Calculated properties

Formula & Space group & Case & Theory & Remark & Result \\
\hline
ScAl & Pm-3m & antisite disorder, long-range order parameter 0.75, where 1 is ordered and 0 random, begun with parallel moments, atoms at rest, averaged over directions, two spin channels in parallel & r2SCAN + Kubo-Greenwood on PBEsol geometries & not checked against measurements; spin mixing could raise it; this functional tends to overestimate metals' moments; relaxed without spin & ρ_0 157 μΩ·cm \\
Cu & Fm-3m & ordered alloy with W on 1 of 16 Cu sites, Cu15W, no net charge, symmetry Im-3m, stretched along [110], other stresses zero & RPBE & - & tensile Cauchy stress σ at a strain of 8.1% 3.93 GPa; tensile Cauchy stress σ at a strain of 8.8% 3.76 GPa; tensile Cauchy stress σ at a strain of 10% 3.20 GPa \\
Au(111) with adsorbed CO and no other surface species or termination layer & - & not dissociated, surface concentration 0.86E14 cm-2 & RPBE & the real surface's reconstruction is left out & shortest C_ads–Au_surf bond distance 2.03 Å \\
anion-substituted t-phase ZrO2 (P42/nmc) with 1.56% N and 1.56% Cl on anion sites & - & Zr32O62NCl cell at its equilibrium lattice parameters & HSE06 & the same calculation in r2SCAN+rVV10 missed its lab check; the tetragonal cell is distorted, and is tetragonal only on average; functionals disagree widely & direction-averaged clamped-strain static permittivity 31.9; smallest principal component of the clamped static dielectric tensor 21.7; middle principal static relative permittivity at fixed strain 34.0; maximum principal value of the clamped static dielectric tensor (constant strain) 39.9 \\